Simulation summary

DFT (r2SCAN) predicts that dissolved Sn in NbSi2 [P6222] (rich limits set by the pure elements or spontaneous vacancies, ignoring other compounds) (remark: not checked against measurements) has an activation energy for interstitial diffusion at equilibrium under Nb-rich conditions, referenced to the most stable site of 6.03 eV and an activation energy for interstitial diffusion at equilibrium under Si-rich conditions, referenced to the most stable site of 5.23 eV.
PBEsol on r²SCAN geometries gives Pt solute in IrSi [Pnma] (rich limits set by the pure elements or spontaneous vacancies, ignoring other compounds) (remark: not checked against measurements) an activation energy for interstitial diffusion at equilibrium under Ir-rich conditions, referenced to the most stable site of 3.62 eV and an activation energy for interstitial diffusion at equilibrium under Si-rich conditions, referenced to the most stable site of 5.07 eV.
RPBE on r²SCAN geometries predicts that Mo solute in Ni₂Si [Pnma] (rich limits set by the pure elements or spontaneous vacancies, ignoring other compounds) (remark: not checked against measurements; this route is in doubt) has an activation energy for interstitial diffusion at equilibrium under Ni-rich conditions, referenced to the most stable site of 4.40 eV and an activation energy for interstitial diffusion at equilibrium under Si-rich conditions, referenced to the most stable site of 5.17 eV.
PBEsol on r²SCAN geometries gives Be solute in TiB₂ [P6/mmm] (rich limits set by the pure elements or spontaneous vacancies, ignoring other compounds) (remark: not checked against measurements; may not be converged with the cell's size; this route is in doubt) an activation energy for interstitial diffusion at equilibrium under Ti-rich conditions, referenced to the most stable site of 6.74 eV and an activation energy for interstitial diffusion at equilibrium under B-rich conditions, referenced to the most stable site of 5.42 eV.
DFT (r2SCAN) gives Sb solute in TiSi₂ [Fddd] (rich limits set by the pure elements or spontaneous vacancies, ignoring other compounds) (remark: not checked against measurements) an activation energy for interstitial diffusion at equilibrium under Ti-rich conditions, referenced to the most stable site of 5.14 eV and an activation energy for interstitial diffusion at equilibrium under Si-rich conditions, referenced to the most stable site of 4.35 eV.
RPBE on r²SCAN geometries predicts that Mo solute in VN [P6̄m2] (rich limits set by the pure elements or spontaneous vacancies, ignoring other compounds) (remark: not checked against measurements; this route is in doubt) has an activation energy for interstitial diffusion at equilibrium under V-rich conditions, referenced to the most stable site of 11.20 eV and an activation energy for interstitial diffusion at equilibrium under N-rich conditions, referenced to the most stable site of 13.14 eV.
RPBE on r²SCAN geometries predicts that Sb solute in Ta₄N₅ [I4/m] (rich limits set by the pure elements or spontaneous vacancies, ignoring other compounds) (remark: not checked against measurements; a lower, disordered structure isn't counted; a lower resting form isn't counted; this route is in doubt) has an activation energy for interstitial diffusion at equilibrium under Ta-rich conditions, referenced to the most stable site of 5.50 eV and an activation energy for interstitial diffusion at equilibrium under N-rich conditions, referenced to the most stable site of 6.27 eV.
DFT (r2SCAN) gives Pd solute in MoP [P6̄m2] (rich limits set by the pure elements or spontaneous vacancies, ignoring other compounds) (remark: not checked against measurements) an activation energy for interstitial diffusion at equilibrium under Mo-rich conditions, referenced to the most stable site of 5.26 eV and an activation energy for interstitial diffusion at equilibrium under P-rich conditions, referenced to the most stable site of 6.68 eV.
RPBE on r²SCAN geometries gives dissolved Au in Ni3Si [Pm-3m] (rich limits set by the pure elements or spontaneous vacancies, ignoring other compounds) (remark: not checked against measurements) an activation energy for interstitial diffusion at equilibrium under Ni-rich conditions, referenced to the most stable site of 4.42 eV and an activation energy for interstitial diffusion at equilibrium under Si-rich conditions, referenced to the most stable site of 4.78 eV.
optB86b-vdW on r²SCAN geometries gives dissolved Zn in NbN [P-6m2] (rich limits set by the pure elements or spontaneous vacancies, ignoring other compounds) (remark: not checked against measurements) an activation energy for interstitial diffusion at equilibrium under Nb-rich conditions, referenced to the most stable site of 7.35 eV and an activation energy for interstitial diffusion at equilibrium under N-rich conditions, referenced to the most stable site of 10.02 eV.
PBEsol on r²SCAN geometries predicts that Pt solute in TaN [P6̄m2] (rich limits set by the pure elements or spontaneous vacancies, ignoring other compounds) (remark: not checked against measurements; this route is in doubt) has an activation energy for interstitial diffusion at equilibrium under Ta-rich conditions, referenced to the most stable site of 10.17 eV and an activation energy for interstitial diffusion at equilibrium under N-rich conditions, referenced to the most stable site of 12.84 eV.
PBEsol on r²SCAN geometries gives Ag solute in NiSi₂ [Fm3̄m] (rich limits set by the pure elements or spontaneous vacancies, ignoring other compounds) (remark: not checked against measurements) an activation energy for interstitial diffusion at equilibrium under Ni-rich conditions, referenced to the most stable site of 5.20 eV and an activation energy for interstitial diffusion at equilibrium under Si-rich conditions, referenced to the most stable site of 4.53 eV.